Crystal  Symmetry  System  Theory  Remark  Result
Rh  Fm3̄m  Co impurity on the (111) surface, unreconstructed, with the B step (close-packed, with a triangular microfacet), on the vicinal (332) surface with terraces 12.3 Å wide, one Co per 8.0 Å of step, with Co as an adatom on the terrace, in an hcp hollow  LDA on rescaled PBEsol geometries  -  Co magnetic moment 1.9 μ_B
amorphous 1:4:1 indium-gallium-zinc oxide  -  O atom (bonded to 3 Ga; 3.17 Å from the defect) at an O vacancy holding two H (charge +2; as one H on metal and a hydroxyl; the missing O was bonded to 2 Ga and 1 Zn; nearest metals Ga at 1.9 Å, Ga at 2.2 Å, Zn at 2.6 Å, Ga at 3.0 Å and Ga at 3.6 Å)  r²SCAN  such values missed their lab check; a learned potential made the glass  ¹⁷O C_Q 4.69 MHz; quadrupolar asymmetry parameter ηQ 0.35
polar orthorhombic (Pca21) ZrO2 with Al on 12.5% of the cation sites and compensating vacancies on 3.12% of the O sites, with the dopants clustered on neighbouring sites  -  stress-free, Zr28Al4O62 cell, single domain, axis 1 the long one and 3 along the polarization as counted from fluorite  HSE06  not checked against measurements  C11 268 GPa; C22 358 GPa; C33 364 GPa; C23 106 GPa; C13 69 GPa; C12 104 GPa
regular Si-Si bond with an added Cl atom near the nitrided SiO₂/Si(001) interface  -  1.2 Å into the Si from interface 1  r²SCAN  one site in one model; not checked against measurements  passivation energy relative to Cl₂ molecules (negative if exothermic) with the Fermi level at Si midgap -0.66 eV; passivation reaction energy ΔEr (products minus reactants, HCl source, 1/2 H₂ by-product, EF at mid-gap of Si) 0.31 eV
AlN(101̄0) slab with a single H adsorbed on every top-layer N and a single NH₂ on every top-layer Al  -  band of the symmetric Hf-N stretch of NH2 bonded to Hf (one mode per cell) at the reacting site after the step N-H* + N-Hf(NH2)3* → (N)2Hf(NH2)2* + NH3 (earlier: HfCl4 binds at N-H and loses Cl as HCl, then NH3 replaces the grafted group's Cl with NH2, releasing HCl (three times)), 0.9 nm² cell  PBEsol  the product may have lower forms  ⟨d⟩ of the stretching bonds 2.068 Å
Ta₂AlC  P6₃/mmc  Zn interstitial migration  RPBE on r2SCAN geometries  not checked against measurements  migration barrier within the (001) plane 0.44 eV; upper bound on the barrier to 3D long-range migration, Em 8.34 eV; highest saddle-point energy along the Zn diffusion path relative to bulk Zn 2.03 eV
the product complex of the gas-phase ligand exchange BHCl2 + BH3 → BH2Cl + BH2Cl  -  singlet  r2SCAN-D4//ωB97X-D3(BJ)  not checked against measurements  relative enthalpy ΔH at 298 K (isolated reactants taken as zero) -111.1 kJ mol⁻¹
Si₃H₈* → SiH₃SiH₂* + SiH₃* on Si-terminated NiSi₂(111) with 7.8 CO nm⁻² preadsorbed  -  1.15 nm² cell  r2SCAN+rVV10//rev-vdW-DF2  the same calculation in rev-vdW-DF2 missed its lab check on clean surfaces' barriers; the surface itself rearranges; the layer rearranges into a lower form than its reference; an adsorbed state may be short-lived; the layer has a lower arrangement that the search missed; counts from the reactant's rearranged layer; the top may be too high, as its layer is in a higher form than the reactant's; the layer is metastable; only an estimate, as no saddle converged  Ea from the adsorbed reactant 1.65 eV
SiH₂Cl₂ on clean GaSb(110)  -  coverage 0.63 per nm², intact  RPBE-D3//r2SCAN+rVV10  the same calculation in r2SCAN+rVV10 missed its lab check; at best metastable, as a reacted form is lower in r2SCAN+rVV10  adsorption energy E_ads (negative = exothermic) -0.39 eV
amorphous indium-zinc oxide (5:1 In:Zn)  -  O atom (bonded to 3 In; 2.95 Å from the defect) at interstitial H (charge -1; as H on metal; nearest metals In at 1.9 Å, In at 2.0 Å, In at 2.9 Å, In at 3.1 Å and In at 3.3 Å)  r²SCAN  such values missed their lab check; a learned potential made the glass; usually not the lowest form at this charge; includes a lasting rearrangement of the glass  ¹⁷O C_Q 3.23 MHz; quadrupolar asymmetry parameter ηQ 0.23
H interstitial in amorphous In-Ga-Zn-O (In:Ga:Zn = 4:2:3)  -  168-atom sample no. 5  r2SCAN + transition-state theory  a learned potential made the glass; not checked against measurements  H/D diffusivity ratio, DH/DD, at 100 °C 3.5; H/D diffusivity ratio, DH/DD, at 200 °C 2.4; H/D diffusivity ratio, DH/DD, at 300 °C 1.9
amorphous 2:1:2 indium-gallium-zinc oxide  -  O atom (neighbours Zn at 1.98 Å (which has 4 O), In at 2.11 Å (6 O), In at 2.14 Å (3 O); 3.4 Å from the defect) at an O vacancy holding one H (charge 0; as H on metal; the missing O was bonded to 2 In and 1 Ga; nearest metals Ga at 1.6 Å, In at 1.7 Å, Ga at 3.3 Å, In at 3.4 Å and Zn at 3.5 Å)  LAK on r2SCAN geometries  not checked against measurements; a learned potential made the glass; it may ionize in a larger cell; this form is never the stable one in HSE06  oxygen-17 isotropic hyperfine coupling (HFC) -38.8 MHz; ¹⁷O hyperfine principal value (smallest in magnitude) -26.8 MHz; intermediate-magnitude ¹⁷O A-tensor principal component -27.2 MHz; ¹⁷O hyperfine tensor eigenvalue of greatest magnitude -62.3 MHz
single adsorbed tantalum atom on (111)-oriented iridium strained 1.5% in biaxial tension  -  -  RPBE  not checked against measurements  hopping barrier along the easiest diffusion direction 0.564 eV
a bilayer of α-In2Se3-type In2S3 (fourfold side up) on α-In2Se3-type In2S3 (fourfold side down) in AbBcA AcBbA stacking  -  at +4% biaxial strain, sites lettered from the bottom, anions in capitals  rev-vdW-DF2  not checked against measurements  E − E(AbBcA BaCcB) 126.42 meV per unit cell; vertical distance between the nearest atomic planes of adjacent layers 3.732 Å
ScAl₇N₈  Cm  Nb at the Sc position (Nb_{Sc}), an ordered alloy  DD-RSH-CAM  -  zero-phonon line energy E_ZPL for capture of a hole by the defect with charge +1 3.51 eV; dFC (hole capture, initial charge state +1) 0.83 eV; avg. phonon energy (h⁺ capture at q = +1) 89 meV; lower bound on the Huang–Rhys factor S for hole capture in charge state +1 9.3; classical nonradiative hole-trapping barrier (defect charge +1 before capture) 2.15 eV; free-to-bound emission peak (radiative hole capture, initial q = +1) 2.68 eV
amorphous 3:2:1 indium-gallium-zinc oxide  -  O atom (bonded to 1 In, 1 Ga and 1 Zn; 2.62 Å from the defect) at interstitial H (charge +1; as a hydroxyl; nearest metals In at 2.3 Å, In at 2.5 Å, In at 2.6 Å, Zn at 2.7 Å and In at 2.8 Å)  r²SCAN  such values missed their lab check; a learned potential made the glass  ¹⁷O C_Q 5.02 MHz; quadrupolar asymmetry parameter ηQ 0.55
V_O + H near the interface of amorphous HfO₂ on single-layer MoS₂  -  1.1 Å into the amorphous HfO2 from interface 1  HSE06+D3(BJ)  one site in one model; one charge is only metastable; the passivant doesn't stay bonded at the defect; includes a wider rearrangement of the stack; this method missed its lab check  (+3/+2) charge transition level above the VBM of monolayer MoS₂ 6.35 eV; (+3/+1) charge transition level above the VBM of monolayer MoS₂ 2.37 eV; (+2/+1) charge transition level above the VBM of monolayer MoS₂ -1.61 eV
chlorinated α-Al2O3(0001), with 5.1 terminal Cl and 5.1 bridging OH per nm²  -  recoil ejection of OH from the surface, kick along the outward normal to the group OH as a whole, which has 3 O-Al bonds to the surface and whose O lies 2.63 Å below the highest atom, 1.37 nm² cell at 0 K  r²SCAN  on a coarse k-mesh that may miss the band edges  calculated band gap Eg of the slab prior to recoil 6.02 eV
SiCl₃CH₂CHCH₂ adsorbate on a Ni/Si-terminated NiSi(010) slab (bulk axes b < a < c)  -  -  rev-vdW-DF2  this method missed its lab check  E_ads (negative if bound) -2.09 eV; ΔEf [CH₄(g)/SiH₄(g)/HCl(g)/H₂(g) reference] -1.66 eV
gas-phase dissociation Ti(OMe)3(OSiMe3)⁻ → Ti(OMe)2(OSiMe3) + OCH3⁻  -  -  ωB97M-V//ωB97X-D3(BJ)  not checked against measurements  energy change on dissociation at 0 K 3.08 eV
c-Si  -  Re in an interstitial position (Reᵢ), charge 0, spin 1/2, about D2 symmetry, nucleus: Si with 4 Si at 2.35 to 2.36 Å, 4.5 Å from the atom with the most spin, mean of 4 alike, the lower in axial coupling's size of 2 such  HSE06  -  atomic spin population (Voronoi partitioning) 0.005 electrons; net s-electron spin within the atom's projector augmented-wave sphere 0.001 electrons; net p-electron spin within the atom's projector augmented-wave sphere 0.001 electrons
unfunctionalized (0001) face of hexagonal La₂O₃  -  surface O atom (bonded to 4 La; 0.7 Å below the adsorbate-free surface's top heavy atom) beside intact adsorbed hexafluoroacetylacetone (enol), coverage 0.83 per nm²  r2SCAN+rVV10  -  shortest O-La bond distance 2.31 Å; distance from O to its farthest bonded La neighbor 2.85 Å
hydroxylated wurtzite ZnO(101̄0) slab with surface densities of 3.0 terminal OH, 3.0 bridging OH and 3.0 H₂O per nm²  -  O atom (in CHO2; bonded to C, and to Zn of the surface) of reacted HCOOH (split into CHO2 (on Zn) and H (on O)), coverage 0.75 per nm²  r2SCAN+rVV10  other products may be lower  internuclear distance of the oxygen-carbon bond 1.26 Å; O–Zn bond length to the surface 2.24 Å; height h above the top non-H atom of the adsorbate-free slab 0.2 Å
rhombohedral LaAlO₃  R3̄c  Br in an interstitial position (Brᵢ), in the lowest form on its migration path  HSE06  rough, as the host's stress is far from linear; a rival form or path lies close; not checked against measurements  lowest principal value of the defect elastic dipole, q = -1, Fermi energy at the valence-band maximum (expansion positive) 23.5 eV; intermediate principal component of the defect elastic dipole in charge state -1, Fermi energy at the valence-band maximum, positive for a defect that expands the host 51.4 eV; largest eigenvalue of the defect force-dipole tensor at charge -1, with the Fermi level at the valence band edge (positive when the defect expands the lattice) 54.2 eV
alpha-quartz SiO2  P3221  Al on Si's site next to interstitial Cu, charge +1, C1 symmetry  PBEsol at r2SCAN's lattice  -  mean separation of the defect's aluminum atom from 2 neighbouring oxygen atoms 1.692 Å
F-terminated Ge(100)-(2×1) (one F per dimer atom)  -  etch step (*Ge)2(*GeF)GeF + HCl(g) → (*Ge)2GeClF + *GeHF (HCl breaking the Ge-Ge dimer bond), 1.28 nm² cell  transition-state theory on HSE06-D3(BJ)//r2SCAN+rVV10 with a ωB97M-V cluster correction  r2SCAN+rVV10 missed its lab check on barriers  log10 of the elementary-step rate per free surface site in s⁻¹ from the gas at p = 1 Torr and T = 25 °C -13.0; log10 of the elementary-step rate per free surface site in s⁻¹ from the gas at p = 1 Torr and T = 250 °C -6.0; log10 of the elementary-step rate per free surface site in s⁻¹ from the gas at p = 1 Torr and T = 600 °C -2.1; log10 of the rate constant in s⁻¹ for reaction from the adsorbed state at 25 °C -7.8; log10 of the rate constant in s⁻¹ for reaction from the adsorbed state at 250 °C 1.1; log10 of the rate constant in s⁻¹ for reaction from the adsorbed state at 600 °C 5.8
reaction Mo(PhEt)2* → Mo(cyclo[C(CHCH3)CHCHCHCHCH])(PhEt)* + H* on Mo(110) precovered with 9.1 H per nm²  -  1.75 nm² cell, PhEt: ethylbenzene  r2SCAN+rVV10//rev-vdW-DF2  the same calculation in rev-vdW-DF2 missed its lab check on clean surfaces' barriers  Ea from the adsorbed reactant 0.33 eV
GaAl₇N₈  Cm  Pd at the Al position (Pd_{Al}), an ordered alloy, on the 2a site with 4 N neighbours at a mean 1.90 Å  r2SCAN with HSE06 band edges  less sure for a partly filled d or f shell; the host's gap may be too narrow  E(-1/-2) - E_VBM 3.66 eV; E_CBM - E(-1/-2) 1.57 eV
Ni2Si  Pnma  P on Si's site near Si on Ni's site, replacing one 4c Ni atom whose nearest neighbor is Si at 2.32 Å  r²SCAN  not checked against measurements  E_f − E_f(P_Ni) at the 4c Ni site whose nearest neighbor is Si at 2.32 Å -0.49 eV
a 4-atom Mn cluster on bare InP(110)  -  lowest form found, unreacted with the surface  HSE06+D3(BJ)//r2SCAN+rVV10  the same calculation in r2SCAN+rVV10 missed its lab check; an atom lies within the surface; the intact adatom is only metastable; rests on an intact structure that is metastable against reacting with the surface; its magnetic state differs between methods  energy gain per atom on clustering of isolated adatoms (positive if clustering is favorable) 0.34 eV
β-Si3N4(0001) with 6.0 NH2 and 6.0 NH per nm²  -  reaction N-H* + N-Al(NH2)2* → (N)2Al(NH2)* + NH3 (condensation; following N-H* + AlMe3 → N-AlMe2* + CH4 and then N-AlMe2* + NH3 → N-AlMe(NH2)* + CH4 and then N-AlMe(NH2)* + NH3 → N-Al(NH2)2* + CH4; the grafted Al is bonded to one N and two NH2 of the surface), 1.50 nm² cell  r2SCAN+rVV10  charges from the smooth valence density  q_Bader(reacting Al) at the TS 2.44 e
bare TiN (100) substrate  -  C atom (in C6H18N3Sn; bonded to 3 H and N; one of 6 alike) of the adsorbed product of the step Sn(NMe2)4 → Sn(NMe2)3* + NMe2*, coverage 0.86 per nm²  r2SCAN+rVV10  the product may have lower forms  shortest C-H bond distance 1.09 Å; distance from C to its farthest bonded H neighbor 1.11 Å; internuclear distance of the carbon-nitrogen bond 1.47 Å; height h above the top non-H atom of the adsorbate-free slab 2.7 Å